DFT results

- α-cristobalite SiO2(101) with 4.9 single silanols per nm², reaction O-H* + Ru(EtCp)2 → O-Ru(EtCp)* + EtCpH (Ru(EtCp)2 = bis(ethylcyclopentadienyl)ruthenium) at a full inhibitor layer of (dimethylamino)trimethylsilane (bound by SiMe3(NMe2) + H* → SiC3H9* + C2H7N; 2.5 per nm²), less one molecule per cell,, 1.63 nm² cell, gas at 10 Pa: transition-state theory on optB88-vdW//r2SCAN+rVV10 (remark: not checked against measurements; the separated products may be too high; with estimated vibrations) 250 °C desorption rate constant of the gaseous product, as log10(k/s⁻¹) 8.2
- clean Ru(0001), reaction [C8H17O3P]H* + Hf(NMe2)4 → [C8H17O3P]Hf(NMe2)3* + HNMe2 (Hf(NMe2)4 = tetrakis(dimethylamido)hafnium) at a full inhibitor layer of octylphosphonic acid (bound by OctPO3H2 → PC8H18O3* + ½ H2; 5.7 per nm²), less one molecule per cell,, 1.57 nm² cell, gas at 10 Pa: transition-state theory on r2SCAN+rVV10 (remark: not checked against measurements; a lower path may exist; from a constrained structure, not a true saddle; the reference layer relaxed to a lower form; with estimated vibrations) Arrhenius activation energy for reaction from the adsorbed state (250 °C) 5.31 eV, log10 of the frequency factor for reaction of the adsorbed molecule in s⁻¹ at 250 °C 8.6, log10[k(250 °C)/s⁻¹] for the adsorbed precursor state reacting -42.6, base-10 logarithm of the reactive sticking coefficient, 250 °C -55.6
- amorphous Si₃N₄ with surface densities of 4.3 NH₂ and 4.3 NH per nm², reaction [C6H5O]* + MoCl5 → Cl* + [C6H5O]MoCl4 at a full inhibitor layer of phenol (bound by phenol → C6H5O* + H*; 1.7 per nm²), 1.16 nm² cell, gas at 10 Pa: transition-state theory on r2SCAN+rVV10 (remark: not checked against measurements; from a constrained structure, not a true saddle; its edge-sharing tetrahedra may be unusually reactive; one patch of a glass that a learned potential made; the slab has a lower form; with estimated vibrations) log10 of the frequency factor for reaction of the adsorbed molecule in s⁻¹ at 400 °C 13.2, log10[k(400 °C)/s⁻¹] for the adsorbed precursor state reacting -2.3
- TiN (100), bare, reaction C4H7O* + H2O → butanal + OH* at a full inhibitor layer of butanal (bound by butanal → C4H7O* + ½ H2; 5.6 per nm²), 1.78 nm² cell: r2SCAN+rVV10 dTS(H–C) of the bond formed in the reaction 1.26 Å, dTS(O–H) of the bond cleaved in the reaction 1.38 Å, dTS(C–Ti) of the bond cleaved in the reaction 4.10 Å, dTS(O–Ti) of the bond cleaved in the reaction 2.08 Å, lower bound on the imaginary frequency of the transition state 568 cm-1, zero-point correction to the activation energy measured from the separated reactants -0.04 eV